Simulation summary

| Crystal | Space group | System | Functional | Remark | log10 of the vacancy concentration per host atom required to trap 50% of the O at 100 °C | log10 of the vacancy concentration per host atom required to trap 50% of the O at 400 °C | log10 of the vacancy concentration per host atom required to trap 50% of the O at 800 °C |
|---|---|---|---|---|---|---|---|
| hexagonal niobium diboride (NbB2) | P6/mmm | O bound to the Nb vacancy | r2SCAN+rVV10 on rescaled r2SCAN geometries | not checked against measurements; the real crystal is probably full of vacancies, unlike this ideal one | -18.4 | -10.6 | -7.0 |
| VSi2 | P6222 | O trapped at a vacancy of Si | RPBE on rescaled r2SCAN geometries | not checked against measurements | -25.6 | -14.3 | -9.0 |
| tetragonal moly disilicide (MoSi2) | I4/mmm | O bound to the Si vacancy | DFT-r2SCAN | not checked against measurements | -29.2 | -16.5 | -10.7 |